## tetragonal ScCrO4 (No. 141)
OFR2 results
remark: doubtful: it includes the strain energy of another functional's geometry
formation energy: -2.55 eV atom⁻¹

## monoclinic HfZr7Fe2Ni2As4 (No. 8)
BEEF-vdW results
remark: doubtful: it includes the strain energy of another functional's geometry
formation energy: -0.73 eV atom⁻¹

## Cd5HgS5Se (Pm)
PET-OMAD-S (machine-learned potential) results
formation energy: -0.55 eV atom⁻¹

## orthorhombic CuNi2In (No. 63)
AM05 results
remark: doubtful: it includes the strain energy of another functional's geometry
formation energy: -0.08 eV atom⁻¹

## triclinic LaY5SbAs5 (No. 1)
MS-PBEl results
remark: doubtful: it includes the strain energy of another functional's geometry
formation energy: -1.55 eV atom⁻¹

## tetragonal CaPdAuAg (No. 119)
optB88-vdW results
remark: doubtful: it includes the strain energy of another functional's geometry
formation energy: -0.55 eV atom⁻¹

## orthorhombic Ta5Pt (No. 65)
r2SCAN+D3(BJ)-ATM results
formation energy: -0.25 eV atom⁻¹

## tetragonal Cs2LiAgBr4 (No. 99)
vdW-DF-cx results
remark: doubtful: it includes the strain energy of another functional's geometry
formation energy: -1.71 eV atom⁻¹

## Ga4AsP2Bi (P-42m)
DFT-r2SCAN results
formation energy: -0.29 eV atom⁻¹

## tetragonal Ag5Al2 (No. 139)
DFT-HSE06 results
remark: doubtful: it includes the strain energy of another functional's geometry
formation energy: -0.04 eV atom⁻¹

## trigonal IrSF (No. 156)
SevenNet-l3i5+D3(BJ) (machine-learned potential) results
formation energy: -0.64 eV atom⁻¹

## monoclinic TaTiSi3C5 (No. 8)
optB88-vdW results
remark: doubtful: it includes the strain energy of another functional's geometry
formation energy: -0.11 eV atom⁻¹

## K2MnI5 (I4mm)
DFT-HSE06 results
formation energy: -1.16 eV atom⁻¹

## cubic Ni6Ga2N (No. 225)
DFT-r2SCAN results
formation energy: -0.25 eV atom⁻¹

## rhombohedral MgHfAs2 (No. 160)
DFT-HSE06 results
remark: doubtful: it includes the strain energy of another functional's geometry
formation energy: -0.84 eV atom⁻¹

## monoclinic Sb3TeSe (No. 10)
PET-MAD-S 1.6 (machine-learned potential) results
remark: doubtful: it relaxed to a cell whose proportions differ from the given one's by over 8%
formation energy: -0.10 eV atom⁻¹

## W3Se5Te (Cm)
rev-vdW-DF2 results
formation energy: -0.46 eV atom⁻¹

## orthorhombic MgCd2S3 (No. 36)
r2SCAN-L results
remark: doubtful: it includes the strain energy of another functional's geometry
formation energy: -1.06 eV atom⁻¹

## Ru5NiIr5Co (Imm2)
PET-OMat-S (machine-learned potential) results
formation energy: 0.03 eV atom⁻¹

## orthorhombic Cs2KMoBr3Cl3 (No. 42)
revTPSS results
remark: doubtful: it includes the strain energy of another functional's geometry
formation energy: -1.45 eV atom⁻¹

## Ba2CuO3 (Immm)
MACE-MPA-0 (machine-learned potential) results
formation energy: -2.07 eV atom⁻¹

## Mg4Pd6BiSb (C2/m)
DFT-PBEsol results
formation energy: -0.60 eV atom⁻¹

## tetragonal LaNiAgSi2 (No. 129)
PET-OMat-S (machine-learned potential) results
formation energy: -0.65 eV atom⁻¹

## tetragonal GdYNb2O8 (No. 119)
BEEF-vdW results
remark: doubtful: it includes the strain energy of another functional's geometry
formation energy: -3.17 eV atom⁻¹

## tetragonal TiPtPdAu (No. 119)
DFT-r2SCAN results
formation energy: -0.68 eV atom⁻¹

## monoclinic Sc4CN (No. 12)
r2SCAN+D3(BJ) results
formation energy: -1.09 eV atom⁻¹

## hexagonal CsSnBi (No. 186)
PET-MAD-S 1.6 (machine-learned potential) results
formation energy: -0.38 eV atom⁻¹

## hexagonal Ca2AgAuAs2 (No. 187)
DFT-PBEsol results
formation energy: -0.82 eV atom⁻¹

## Hf2ZrO (Pnna)
DFT-HSE06 results
remark: doubtful: it includes the strain energy of another functional's geometry
formation energy: -1.42 eV atom⁻¹

## hexagonal Fe2Ga2S5 (No. 194), free-standing 2D crystal, 1L
DFT-HSE06 results
remark: not the ground state; doubtful: it includes the strain energy of another functional's geometry
formation energy: -0.78 eV atom⁻¹

## monoclinic Cd3TeSe2 (No. 5)
DFT (LDA) results
remark: doubtful: it includes the strain energy of another functional's geometry
formation energy: -0.38 eV atom⁻¹

## orthorhombic SnPb2TeO4Br2 (No. 38)
MS0 results
remark: doubtful: it includes the strain energy of another functional's geometry
formation energy: -1.19 eV atom⁻¹